Simulation summary

In2GaAl3Sb6 in C2 / DFT (PBE) / calculated band gap 0.32 eV
Pt4Al2P3I3 in P3m1 / DFT (PBE) / calculated band gap 0.00 eV